compound; space group; method; bulk elastic modulus [GPa]
Zr6Hg2C5; No. 166; r²SCAN; 157
TlGaSiSe4; No. 23; r2SCAN+rVV10; 23
Bi2GeS4; No. 166; r2SCAN+rVV10; 40
AlVO4; No. 2; r2SCAN+U; 122